We ran r2SCAN on trigonal Zn8Ti3Hf [P3m1, No. 156] and found that its ρλ along the worst axis is 20.1 ×10⁻¹⁶ Ω m² and its current spin polarization is -4 %.
We ran r2SCAN on tetragonal Ga6HfY [P4/mmm, No. 123] and found that its ρλ along the worst axis is 14.8 ×10⁻¹⁶ Ω m².
When Cu2HfGa [P63/mmc] is calculated with r2SCAN, the ρλ along the worst axis is 16.9 ×10⁻¹⁶ Ω m².
When tetragonal AgPt2Zr [I4/mmm, No. 139] is calculated with r2SCAN, the ρλ along the worst axis is 18.4 ×10⁻¹⁶ Ω m².
When rhombohedral Hf2Te3 [R-3, No. 148] is calculated with r2SCAN+rVV10, the ρλ along the worst axis is 300 ×10⁻¹⁶ Ω m².
When rhombohedral Sc8P3NSe4 [R-3m, No. 166] is calculated with r2SCAN, the ρλ along the worst axis is 37.6 ×10⁻¹⁶ Ω m².
When tetragonal RhV2Zr2 [I4/mmm, No. 139] is calculated with r2SCAN, the ρλ along the worst axis is 27.8 ×10⁻¹⁶ Ω m².
When triclinic Mo8VNb2 [P1, No. 1] is calculated with r2SCAN, the ρλ along the worst axis is 10.0 ×10⁻¹⁶ Ω m².
When rhombohedral Al7Mg2Ca3 [R-3m, No. 166] is calculated with r2SCAN, the ρλ along the worst axis is 21.6 ×10⁻¹⁶ Ω m².
We ran r2SCAN on orthorhombic AlZn2Cu [Pmmn, No. 59] and found that its ρλ along the worst axis is 16.3 ×10⁻¹⁶ Ω m².
When orthorhombic CuNi12B5 [Immm, No. 71] is calculated with r2SCAN, the ρλ along the worst axis is 20.8 ×10⁻¹⁶ Ω m².
When orthorhombic SnIn2Ir2RhY3 [Amm2, No. 38] is calculated with r2SCAN, the ρλ along the worst axis is 29.3 ×10⁻¹⁶ Ω m².
We ran r2SCAN on orthorhombic GaPd8Mn2 [Immm, No. 71] and found that its ρλ along the worst axis is 17.8 ×10⁻¹⁶ Ω m².
We ran r2SCAN on orthorhombic La10Si17 [Imm2, No. 44] and found that its ρλ along the worst axis is 80.9 ×10⁻¹⁶ Ω m².
When orthorhombic AlV12Sb3 [Pmmm, No. 47] is calculated with r2SCAN, the ρλ along the worst axis is 21.1 ×10⁻¹⁶ Ω m² and the current spin polarization is 1 %.
When monoclinic Al3V2Sc4C3 [C2/c, No. 15] is calculated with r2SCAN, the ρλ along the worst axis is 60.6 ×10⁻¹⁶ Ω m².